Calculated properties

compound & space group & case & method & remark & result \\
\hline
Y2Co3AlGe4 & P-4m2 & Ga substituting for Al, 1 in 4 & r2SCAN & doubtful: the cells may be in different spin or electronic states, so their differences needn't come from the stated change & substitution energy E$_{sub}$ 0.17 eV \\
HfPdSi$_2$(010) slab & Pmc2$_1$ & d$_{slab}$ = 7.0 Å & HSE06 & - & density of states within about 0.2 eV of the Fermi energy 0.460 states/eV per atom \\
ScTaCo$_2$Bi$_2$(100) slab & Pmn2$_1$ & d$_{slab}$ = 8.6 Å & r2SCAN & - & ionization potential 4.17 eV \\
Ba2PtGa & R3m & neutral Ga vacancy, 28-atom cell, from the pure elements & HSE06 & doubtful: it includes the strain energy of another functional's geometry & formation energy 1.00 eV \\
FeIr6Pt & P4/mmm & - & PBEsol+DMFT & - & largest local d moment surviving at long times in the paramagnet 1.177 Bohr magnetons; largest instantaneous d-electron local moment 2.166 Bohr magnetons \\
Ba$_6$Au$_3$AsP$_2$ & Immm & - & LDA & doubtful: it includes the strain energy of another functional's geometry & formation energy from the elements -0.90 eV per atom \\
iron tetraphosphide & - & film with its surfaces parallel to the (110) planes, approximately 9 Å thick & LDA & - & electron affinity (EA) 5.03 eV \\
Ba$_9$LaAu$_4$Bi$_2$ & C2/m & distant dopant pair & r2SCAN & - & lattice parameter a 12.82 angstrom; b lattice parameter 15.15 angstrom; c-axis lattice parameter 12.79 angstrom; closest separation of the La atom pair 9.047 angstrom \\